DFT results

Q: What does DFT-r2SCAN give for a sheet of Sn2S3Se?
A: The calculated band gap is 1.28 eV.